Br_Nb defect 0.7 Å beneath the Si-terminated (10-12) surface of NbSi2, Br shifts off the site during geometry optimization by BEEF-vdW on rescaled rev-vdW-DF2 geometries (remark: the same calculation in rev-vdW-DF2 missed its lab check on pure metals; a host atom moved far off its site; reference state: a host atom moved far off its site) => segregation energy ΔE_seg referenced to a like site 4.1 Å beneath the surface (negative values favour this site) -5.29 eV
gaseous Au(C2H4)⁺, cation of: (ethylene)gold by ωB97M-V//ωB97X-D3(BJ) => multiplicity of the most stable spin state 1
single gas-phase pair of neutral V and Ta atoms, vs. Ecm, classical scattering on the repulsive part of V(r), lowest state found by scalar-relativistic r2SCAN (remark: not checked against measurements) => MTCS at 100 eV 3.83 Å², MTCS at 300 eV 2.54 Å², MTCS at 1000 eV 1.48 Å², MTCS at 3000 eV 0.801 Å²
amorphous In-Ga-Zn oxide (In:Ga:Zn = 2:1:1), Zn atom (bonded to 5 O; 2.82 Å from the defect) at interstitial H (charge +1; as a hydroxyl; nearest metals Zn at 2.4 Å, Ga at 2.5 Å, In at 2.7 Å, Zn at 2.8 Å and Ga at 3.1 Å) by DFT-r2SCAN (remark: such values missed their lab check; a learned potential made the glass; the sign means little, as η is near 1) => ⁶⁷Zn quadrupole coupling constant (C_Q) 17.3 MHz, asymmetry parameter η of the electric field gradient tensor 0.92
OsAl (Pm-3m), B trapped at a vacancy of Al, B next to 8 Os and 6 Al by DFT-r2SCAN => smallest ħω of the three localized B modes in a rigid host lattice 27 meV, second-lowest of the three local vibrational mode energies of B (host atoms fixed) 27 meV, ħω_max of the three B modes (fixed host) 27 meV
the gas-phase reaction MgF → Mg + F by PBE0-D3(BJ) => d_reactant(Mg-F), leaving ligand 1.766 angstrom, total Wiberg-Mayer bond order to the leaving ligand 0.20, k_rel (relaxed force constant) of the bond undergoing dissociation 303 N/m, atoms-in-molecules (AIM) charge on the leaving ligand in the reactant -0.92 e, electronic dissociation energy to frozen fragments 430 kJ/mol
S substituting for Ir at the metastable form of the coincidence interface of IrAl(110) with O-terminated α-quartz SiO2(0001), Γ = 1/1.27 atoms/nm², 10:6 interface supercell, twisted by 0°, SiO2 lattice strained 1.4% and -0.6% by DFT-PBEsol (remark: the same calculation in r2SCAN missed its lab check; an idealized interface, with no sites tried inside the SiO2; the partner has distorted; the clean interface may be only metastable; the fracture surfaces are metastable; a lower, rearranged form isn't counted; the conductor would break within itself first; the bare oxygen-rich face may have a lower form) => Rice-Wang change in cleavage work per impurity atom (negative when embrittling), impurity left on the IrAl side of the cleaved interface -1.27 eV
Ru(0001) (clean surface), reaction Mo(NMe2)4 → C8H23MoN4* + H* (by C-H scission; Mo(NMe2)4 = tetrakis(dimethylamido)molybdenum), 1.01 nm² periodic slab model by optB88-vdW//r2SCAN+rVV10 (remark: r2SCAN+rVV10 missed its lab check on barriers; crowded by its periodic images) => activation barrier from the adsorbed state 0.38 eV, transition-state energy relative to the separated reactants -3.26 eV
elementary step CN_ads → C_ads + N_ads at the Si-terminated NiSi2(111) surface by harmonic transition-state theory on optB88-vdW//rev-vdW-DF2 (remark: the same calculation in rev-vdW-DF2 missed its lab check on barriers; the surface itself rearranges; a lower minimum than the products' lies just after the saddle; a much lower path may exist) => log10 of the reverse rate constant in s⁻¹ at 300 °C, per site at unit coverages 4.8
diamond cubic elemental silicon, pair made of the carbon interstitial and an arsenic substitutional (C_i–As_Si), charge -1, Cs symmetry, local vibrational mode: the highest of 2 by DFT-r2SCAN => harmonic vibrational frequency shift on substituting ¹³C for the defect's ¹²C -31.6 cm-1
Sr-doped, O-deficient tetragonal Hf0.5Zr0.5O2 (P42/nmc) with Sr on 6.25% of cation sites and compensating vacancies on 3.12% of O sites, in-plane lattice fixed to the polar phase's (111) plane at +2% biaxial strain, most stable orientation of this phase, one Hf15Zr15Sr2O62 special quasirandom structure by DFT-PBEsol (remark: not checked against measurements; the tetragonal cell is distorted, and is tetragonal only on average) => theoretical electronic band gap (counting any defect levels) 3.74 eV
wurtzite AlN with 8.33% Ga and 8.33% Gd on the cation sublattice, relaxed lattice parameters and positions (zero stress), one Al40Ga4Gd4N48 SQS, no configurational averaging by r2SCAN+rVV10 (remark: this method missed its lab check) => kt² 6.7 %
amorphous In-Ga-Zn oxide (In:Ga:Zn = 2:1:3), O atom (bonded to 1 In, 1 Ga and 2 Zn; 3.33 Å from the defect) at an O vacancy holding one H (charge +1; as H on metal; the missing O was bonded to 2 In and 1 Zn; nearest metals Zn at 1.8 Å, In at 2.0 Å, In at 2.3 Å, In at 3.3 Å and Zn at 3.5 Å) by HSE06 on r2SCAN geometries (remark: such values missed their lab check; a learned potential made the glass) => ¹⁷O C_Q -1.44 MHz
wurtzite AlN with 4.17% Be and 4.17% Hf on the cation sublattice, 0 GPa, Al44Be2Hf2N48 quasirandom supercell, single configuration, one polar domain by DFT-r2SCAN (remark: not checked against measurements) => stiffness coefficient C11 387 GPa, stiffness coefficient C12 137 GPa, stiffness coefficient C13 111 GPa, stiffness coefficient C33 354 GPa, stiffness coefficient C44 118 GPa
lutetium and niobium co-doped ZrO2, monoclinic P21/c polymorph, 12.5% and 12.5% of cation sites respectively, relaxed lattice parameters and positions (zero stress), one Zr24Lu4Nb4O64 SQS, no configurational averaging by DFT (LDA) => mean static k value at fixed strain 20.6, smallest principal value of εr^S (static) 16.4, intermediate principal static dielectric constant (strain-clamped) 21.6, maximum principal value of the clamped static dielectric tensor (constant strain) 23.7
Au–NH3 bond cleavage in gas-phase Au(NH3) by r2SCAN-D4//ωB97X-D3(BJ) (remark: not checked against measurements) => bond dissociation energy (BDE) at 0 K 0.73 eV
RuAl (CsCl structure) Σ3 (111)[1-10] STGB containing interstitial N, 3.24 solute atoms/nm² by DFT-r2SCAN (remark: the solute's site lies off the boundary plane) => shortest N–Al interatomic distance 1.84 angstrom, shortest N–Ru interatomic distance 2.02 angstrom, Bader-analysis charge state of the nitrogen solute (negative = electrons gained) -1.77 e, change in grain boundary normal expansion with respect to the clean boundary 0.20 angstrom
a-Al2O3 (7.2 OH/nm²), reaction O-H* + Hf(NMe2)4 → O-Hf(NMe2)3* + HNMe2 (Hf(NMe2)4 = tetrakis(dimethylamido)hafnium) at a full inhibitor layer of acetic acid (bound by AcOH + OH* → C2H3O2* + H2O; 5.4 per nm²), 1.11 nm² periodic slab model by rev-vdW-DF2//r2SCAN+rVV10 (remark: not checked against measurements; one patch of a glass that a learned potential made; the reference layer relaxed to a lower form; the slab has a lower form) => transition-state energy relative to the separated reactants 1.30 eV, activation barrier from the adsorbed state 2.12 eV
amorphous InGaZnO4 of low density (5.24 g/cm³), In atom (with a share of the trapped electrons; neighbours O at 2.08, 2.12 and 2.15 Å; nearest metal In at 2.96 Å; 5.43 Å from the defect) at interstitial H (charge -1; as a hydroxyl; nearest metals Ga at 2.5 Å, In at 2.6 Å, Zn at 2.8 Å, In at 3.0 Å and In at 3.1 Å) by DFT-r2SCAN (remark: a learned potential made the glass; metals trap two of the electrons, and in HSE06 such forms are almost never as stable as charge +1) => defect-induced increase in the s-electron population of the atom's sphere 0.12
orthorhombic-phase Hf0.5Zr0.5O2 with TiN(111) top and bottom electrodes, Ti atom (bonded to 5 N at 2.07 to 2.14 Å; 2.2 Å from the defect's centre; 2.3 Å into the electrode from the electrode's outer plane that the polarization points away from) at an N vacancy (3.5 Å into the electrode from the electrode's outer plane that the polarization points towards) in a stack by LAK ΔSCF on r2SCAN geometries (remark: atoms' shifts narrowly missed their lab check; one small model of the interface; the stack's own moments are left out) => Ti 2p3/2 binding energy relative to the Fermi level, calibrated to one measured line 454.78 eV, Ti 2p core-level shift relative to the mean binding energy inside the defect-free electrode -0.20 eV
HfO2(-111) (monoclinic, hydroxylated, terminal OH 2.3/nm², bridging OH 2.3/nm²), band of the skeletal bend at Hf bonded to seven O (mixed with the skeletal bend at Mo bonded to Cl and four O; 3 modes per cell) at the reacting site after the step O-H* + MoO2Cl2 → O-MoO2Cl* + HCl, slab model with a cell area of 1.3 nm² by r2SCAN+rVV10 (remark: not checked against measurements; the product may have lower forms; less sure, as it couples to atoms that were held) => IR band intensity per simulation cell (electric field along the surface normal) 37 km/mol
one added water molecule (whole or as two hydroxyls) in amorphous Ga-Zn oxide (Ga:Zn = 1:1), at a site beside a void where it rests at charge 0 as two hydroxyls, with O bonded to Ga at 2.01 Å, Zn at 2.10 Å, Ga at 2.14 Å, and O bonded to Ga at 2.01 Å, Zn at 2.04 Å, Fermi level at the conduction band minimum, against water vapour by DFT-r2SCAN (remark: a learned potential made the glass; not checked against measurements, and a related check on crystals missed; without dispersion; one site in one model) => E_form, charge state 0 -0.59 eV
β-Si3N4(0001) surface with 6.0 NH2 and 6.0 NH groups per nm², N atom (in C7H13HfN2; bonded to 2 C and Hf; accepting an H bond from N) of the adsorbed product of the step N-Hf(C5H5)(NMe2)2* + NH3 → N-Hf(C5H5)(NH2)(NMe2)* + HNMe2 (earlier: HfCp(NMe2)3 binds at N-H and loses NMe2 as HNMe2), surface concentration Γ = 0.67 nm⁻² by r2SCAN ΔSCF on r2SCAN+rVV10 geometries (remark: its lab check passed, but had no case like this; the product may have lower forms) => N 1s core ionization energy (relative to the vacuum level of the surface with no adsorbate, calibrated using one experimental peak) 401.83 eV, N 1s relative binding energy (substrate line set to zero) 1.41 eV, N 1s core-level shift excluding final-state screening, relative to the same line of the substrate 1.05 eV, N 1s final-state shift vs. the substrate line 0.36 eV
rhodium aluminide (Pm-3m), off-center C on the Rh site by RPBE + defect scattering theory (remark: not checked against measurements; may not be converged with the cell's size) => specific residual resistivity (dilute limit) 34.3 μΩ cm per at.%
aqueous conversion of [NiF2(OH)(H2O)3]⁻ (distorted octahedral, triplet) to [NiF2(OH)(H2O)]⁻ (tetrahedral, triplet), balancing H2O in the liquid state by PBE0-D3(BJ)/SMD//B3LYP-D4 with no outer waters (remark: not checked against measurements) => standard Gibbs free energy change at 25 °C 3.7 kJ/mol
ZnO (space group P63mc) doped with 2.6×10²¹ cm⁻³ Y (6.25% of the Zn sublattice), regularly spaced neutral dopants, constrained to the pristine r2SCAN cell, no SO coupling by LAK on r2SCAN geometries (remark: not checked against measurements) => height of the Fermi level above the conduction band bottom 1.690 eV
a bilayer of MoSSe (Se-Mo-S from the bottom) on MoSSe (S-Mo-Se from the bottom) in AbA BcB stacking, sites lettered from the bottom, anions in capitals by r2SCAN+rVV10 (remark: not checked against measurements) => interlayer separation measured between the facing planes of atoms 3.312 angstrom, electrostatic potential of the top vacuum region relative to the bottom one -36.0 mV, rigid-layer shear (C) mode frequency 17.2 cm-1, wavenumber of the rigid-layer breathing mode 30.8 cm-1, splitting between the two highest valence bands at K 41 meV, ⟨φ⟩_top − ⟨φ⟩_bottom (layer averages of the electrostatic potential at the atoms) -34.0 mV
the aqueous cleavage of the Si-O bond of SiF3-OB(OH)3⁻ (a cluster model of borosilicate glass) by HF, 3 further explicit waters, etchant at 1 mol/L, associative path by ωB97M-V/SMD//B3LYP-D4 (remark: this method missed its lab check) => free energy of the pre-reaction complex with respect to the isolated reactants at 25 °C 8.2 kJ/mol, Gibbs energy of activation Δ‡G for TS1 measured from the isolated reactants (formation of the Si-F bond, 25 °C) 18.4 kJ/mol, G_rel of the 1st intermediate (adduct, T = 25 °C, referenced to separated reactants) -19.1 kJ/mol, Gibbs free energy of the second transition state (H transfer) relative to the separated reactants at 25 °C 3.8 kJ/mol, free energy of intermediate 2 (an adduct) with respect to the isolated reactants at 25 °C -5.1 kJ/mol, ΔG(TS3, Si–O formation) vs. separated reactants at 25 °C 4.4 kJ/mol
Ni(cyclo[CCHCHCHCH])(NO) adsorbed on Ni(111) by rev-vdW-DF2 (remark: a ligand is bound by another atom than usual) => d_min(Ni_ads-Ni_surf) 2.43 angstrom, minimum adsorbate–surface C–Ni distance 1.98 angstrom, minimum adsorbate–surface N–Ni distance 1.83 angstrom, internal Ni-C bond length of the adsorbate 1.89 angstrom, maximum C–C bond distance in the adsorbate 1.48 angstrom, internal Ni-O bond length of the adsorbate 1.92 angstrom
an isolated pair of neutral Cl and Cu atoms, lowest electronic state found, head-on collision, by centre-of-mass energy by scalar-relativistic LDA (remark: not checked against measurements) => internuclear separation at closest approach for E = 1000 eV 0.4898 angstrom, internuclear separation at closest approach for E = 3000 eV 0.3271 angstrom
clean Si-Co-Si trilayer-terminated CoSi2(111), surface Co atom (bonded to 7 Si, and to Cl of the adsorbate; 0.5 Å below the adsorbate-free surface's top heavy atom; one of 2 alike) beside reacted SiCl4 (split into Cl2Si (on Co) and 2 × Cl (on Co and Si)), surface concentration Γ = 0.91 nm⁻² by PBEsol ΔSCF on r2SCAN+rVV10 geometries (remark: its lab check passed, but had no case like this; other products may be lower) => Co 2p3/2 relative binding energy (substrate line set to zero) -0.23 eV
amorphous oxide with a metal composition of In:Ga:Zn = 2:2:1, Ga atom (bonded to 5 O; to 4 O without the defect; 2.58 Å from the defect) at interstitial H (charge -1; as a hydroxyl; nearest metals Ga at 2.4 Å, Zn at 2.4 Å, Ga at 2.6 Å, In at 2.8 Å and Zn at 2.9 Å) by DFT-r2SCAN (remark: not checked against measurements; a learned potential made the glass; it may ionize in a larger cell; metals trap two of the electrons, and in HSE06 such forms are almost never as stable as charge +1; without the cell's charged background, about 0.2 eV higher per unit of positive charge; with the core hole its sign may differ) => initial-state ΔBE(Ga 1s) vs. the Ga mean in the defect-free film 0.13 eV, Ga 1s BE shift (initial state only, same atom, defective minus pristine) 0.33 eV